At the r2SCAN level, the K2Sc6Se6S3(2-1-12) surface [No. 162] shows a work function φ of 3.45 eV. At the r2SCAN level, the MgCr2O4(100) surface [No. 227] (remark: may be polar) shows a surface energy of 2.02 J/m2. At the r2SCAN+rVV10 level, Y5As4Te [No. 71] shows a volumetric mass density of 5.72 g/cc, an energy relative to competing phases of 16 meV per atom, a cohesive energy per atom of 5.46 eV per atom and a D(EF) of 0.19 per eV per atom. According to r2SCAN+rVV10, the Ge(SeO3)2(100) surface [No. 205] has an E_vac − E_VBM of 8.25 eV. According to r2SCAN+U, MnHfO3 [No. 161] (gap: HSE06, wavelength: 589, thickness: 500) has a calculated Kane energy EP of the lowest direct interband transition of 0.46 eV. At the r2SCAN level, Sc10Pt4Cu3Ag3Sn6Sb4 [No. 3] shows a modulus of rigidity of 52 GPa and a tensile modulus of 134 GPa. At the r2SCAN+U+rVV10 level, Li2NiO2 [R-3m] (remark: the magnetic order is undecided) shows a magnetization M of 0.08 μB per atom. According to LAK, Be2GaSi2N5 [No. 9] has a magnetization M of 0.00 μB per atom.